According to r2SCAN, germanium dioxide (GeO$_{2}$) (#119) (300 K) has a single-grain lattice thermal conductivity κ$_{l}$ (a axis, 100 nm grain) of 4.5 W m⁻¹ K⁻¹, a b-axis lattice thermal conductivity of a single 100 nm grain of 4.5 W m⁻¹ K⁻¹ and a lattice thermal conductivity along the c axis within a single 100 nm grain of 11 W m⁻¹ K⁻¹.
At the r2SCAN level, Nd$_{2}$CuS$_{2}$O$_{14}$Te$_{2}$ (#2) (300 K) shows a single-grain lattice thermal conductivity κ$_{l}$ (a axis, 100 nm grain) of 2.4 W m⁻¹ K⁻¹, a b-axis lattice thermal conductivity of a single 100 nm grain of 1.5 W m⁻¹ K⁻¹ and a lattice thermal conductivity along the c axis within a single 100 nm grain of 1.5 W m⁻¹ K⁻¹.
According to r2SCAN, Pd$_{3}$CaBa$_{2}$O$_{6}$ (#69) (300 K) has a single-grain lattice thermal conductivity κ$_{l}$ (a axis, 100 nm grain) of 2.1 W m⁻¹ K⁻¹, a b-axis lattice thermal conductivity of a single 100 nm grain of 0.68 W m⁻¹ K⁻¹ and a lattice thermal conductivity along the c axis within a single 100 nm grain of 1.4 W m⁻¹ K⁻¹.
According to r2SCAN+U, chromium(III) sulfate (Cr$_{2}$(SO$_{4}$)$_{3}$) (#148) (600 K) has a single-grain lattice thermal conductivity κ$_{l}$ (a axis, 100 nm grain) of 1.6 W m⁻¹ K⁻¹, a b-axis lattice thermal conductivity of a single 100 nm grain of 1.6 W m⁻¹ K⁻¹ and a lattice thermal conductivity along the c axis within a single 100 nm grain of 1.7 W m⁻¹ K⁻¹.
At the r2SCAN+rVV10 level, MgMoTeO6 (P21212) (at 300 K) shows a single-grain lattice thermal conductivity κ$_{l}$ (a axis, 100 nm grain) of 3.0 W m⁻¹ K⁻¹, a b-axis lattice thermal conductivity of a single 100 nm grain of 3.4 W m⁻¹ K⁻¹ and a lattice thermal conductivity along the c axis within a single 100 nm grain of 1.0 W m⁻¹ K⁻¹.
According to r2SCAN, Mn2Ru(CN)6 (P-31m) (at 300 K) has a single-grain lattice thermal conductivity κ$_{l}$ (a axis, 100 nm grain) of 2.5 W m⁻¹ K⁻¹, a b-axis lattice thermal conductivity of a single 100 nm grain of 2.5 W m⁻¹ K⁻¹ and a lattice thermal conductivity along the c axis within a single 100 nm grain of 3.3 W m⁻¹ K⁻¹.
At the r2SCAN level, ZnCsBP$_{2}$O$_{8}$ (#2) (300 K) shows a single-grain lattice thermal conductivity κ$_{l}$ (a axis, 100 nm grain) of 1.4 W m⁻¹ K⁻¹ and a lattice thermal conductivity along the c axis within a single 100 nm grain of 1.1 W m⁻¹ K⁻¹.
According to r2SCAN, CaMg$_{2}$P$_{2}$O$_{8}$ (#147) (600 K) has a single-grain lattice thermal conductivity κ$_{l}$ (a axis, 100 nm grain) of 1.9 W m⁻¹ K⁻¹, a b-axis lattice thermal conductivity of a single 100 nm grain of 1.9 W m⁻¹ K⁻¹ and a lattice thermal conductivity along the c axis within a single 100 nm grain of 1.7 W m⁻¹ K⁻¹.
According to r2SCAN+U, CrCuF$_{6}$ (#148) (600 K) has a single-grain lattice thermal conductivity κ$_{l}$ (a axis, 100 nm grain) of 4.7 W m⁻¹ K⁻¹, a b-axis lattice thermal conductivity of a single 100 nm grain of 4.7 W m⁻¹ K⁻¹ and a lattice thermal conductivity along the c axis within a single 100 nm grain of 6.8 W m⁻¹ K⁻¹.
According to r2SCAN, VSbO$_{5}$ (#15) (600 K) has a single-grain lattice thermal conductivity κ$_{l}$ (a axis, 100 nm grain) of 2.2 W m⁻¹ K⁻¹, a b-axis lattice thermal conductivity of a single 100 nm grain of 1.7 W m⁻¹ K⁻¹ and a lattice thermal conductivity along the c axis within a single 100 nm grain of 2.5 W m⁻¹ K⁻¹.
At the r2SCAN level, phosphorus pentoxide (P$_{2}$O$_{5}$) (#43) (300 K) shows a single-grain lattice thermal conductivity κ$_{l}$ (a axis, 100 nm grain) of 5.7 W m⁻¹ K⁻¹, a b-axis lattice thermal conductivity of a single 100 nm grain of 3.7 W m⁻¹ K⁻¹ and a lattice thermal conductivity along the c axis within a single 100 nm grain of 2.6 W m⁻¹ K⁻¹.
According to r2SCAN, stillwellite-type BaBAsO$_{5}$ (300 K) has a single-grain lattice thermal conductivity κ$_{l}$ (a axis, 100 nm grain) of 0.86 W m⁻¹ K⁻¹, a b-axis lattice thermal conductivity of a single 100 nm grain of 0.86 W m⁻¹ K⁻¹ and a lattice thermal conductivity along the c axis within a single 100 nm grain of 3.4 W m⁻¹ K⁻¹.
At the r2SCAN level, CrLa$_{2}$O$_{6}$ (#15) (300 K) shows a single-grain lattice thermal conductivity κ$_{l}$ (a axis, 100 nm grain) of 1.5 W m⁻¹ K⁻¹, a b-axis lattice thermal conductivity of a single 100 nm grain of 2.3 W m⁻¹ K⁻¹ and a lattice thermal conductivity along the c axis within a single 100 nm grain of 2.6 W m⁻¹ K⁻¹.
According to r2SCAN+U, Tb$_{2}$CoS$_{2}$O$_{14}$Te$_{2}$ (#2) (300 K) has a single-grain lattice thermal conductivity κ$_{l}$ (a axis, 100 nm grain) of 2.3 W m⁻¹ K⁻¹, a b-axis lattice thermal conductivity of a single 100 nm grain of 1.5 W m⁻¹ K⁻¹ and a lattice thermal conductivity along the c axis within a single 100 nm grain of 1.5 W m⁻¹ K⁻¹.
At the r2SCAN level, Sr$_{2}$S$_{2}$O$_{7}$ (#8) (300 K) shows a single-grain lattice thermal conductivity κ$_{l}$ (a axis, 100 nm grain) of 1.6 W m⁻¹ K⁻¹, a b-axis lattice thermal conductivity of a single 100 nm grain of 1.7 W m⁻¹ K⁻¹ and a lattice thermal conductivity along the c axis within a single 100 nm grain of 2.1 W m⁻¹ K⁻¹.
At the r2SCAN+rVV10 level, Lu(OH)2Cl (P21/m) (at 300 K) shows a lattice thermal conductivity along the c axis within a single 100 nm grain of 1.7 W m⁻¹ K⁻¹.
At the r2SCAN level, NbP4O12 (C2/c) (at 300 K) shows a single-grain lattice thermal conductivity κ$_{l}$ (a axis, 100 nm grain) of 2.4 W m⁻¹ K⁻¹, a b-axis lattice thermal conductivity of a single 100 nm grain of 1.6 W m⁻¹ K⁻¹ and a lattice thermal conductivity along the c axis within a single 100 nm grain of 1.5 W m⁻¹ K⁻¹.
According to r2SCAN, CaB12H12 (C2/c) (at 300 K) has a single-grain lattice thermal conductivity κ$_{l}$ (a axis, 100 nm grain) of 0.48 W m⁻¹ K⁻¹, a b-axis lattice thermal conductivity of a single 100 nm grain of 0.56 W m⁻¹ K⁻¹ and a lattice thermal conductivity along the c axis within a single 100 nm grain of 0.36 W m⁻¹ K⁻¹.
At the r2SCAN level, CaNa$_{2}$P$_{4}$O$_{12}$ (#125) (300 K) shows a single-grain lattice thermal conductivity κ$_{l}$ (a axis, 100 nm grain) of 2.0 W m⁻¹ K⁻¹ and a b-axis lattice thermal conductivity of a single 100 nm grain of 2.0 W m⁻¹ K⁻¹.
At the r2SCAN level, dithorium oxide phosphate (Th$_{2}$O(PO$_{4}$)$_{2}$) (#64) (300 K) shows a single-grain lattice thermal conductivity κ$_{l}$ (a axis, 100 nm grain) of 2.9 W m⁻¹ K⁻¹, a b-axis lattice thermal conductivity of a single 100 nm grain of 1.9 W m⁻¹ K⁻¹ and a lattice thermal conductivity along the c axis within a single 100 nm grain of 1.8 W m⁻¹ K⁻¹.
At the r2SCAN level, Ca(SCN)2 (C2/c) (at 300 K) shows a single-grain lattice thermal conductivity κ$_{l}$ (a axis, 100 nm grain) of 1.2 W m⁻¹ K⁻¹ and a lattice thermal conductivity along the c axis within a single 100 nm grain of 1.7 W m⁻¹ K⁻¹.
According to r2SCAN, Tb$_{2}$CuS$_{2}$O$_{12}$H$_{4}$ (#14) (300 K) has a b-axis lattice thermal conductivity of a single 100 nm grain of 2.0 W m⁻¹ K⁻¹ and a lattice thermal conductivity along the c axis within a single 100 nm grain of 2.1 W m⁻¹ K⁻¹.
At the r2SCAN+U level, BiMn$_{2}$O$_{6}$P (#62) (300 K) shows a single-grain lattice thermal conductivity κ$_{l}$ (a axis, 100 nm grain) of 1.1 W m⁻¹ K⁻¹, a b-axis lattice thermal conductivity of a single 100 nm grain of 2.7 W m⁻¹ K⁻¹ and a lattice thermal conductivity along the c axis within a single 100 nm grain of 1.4 W m⁻¹ K⁻¹.
According to r2SCAN, KNaAl$_{2}$O$_{9}$As$_{2}$ (#62) (300 K) has a lattice thermal conductivity along the c axis within a single 100 nm grain of 0.66 W m⁻¹ K⁻¹.